DFT results

- C6H4S4 (P21/c), at 6 GPa: r2SCAN+D3(BJ) longest S–X distance (X = first-shell neighbor) 1.737 Å, volume change -19.56 %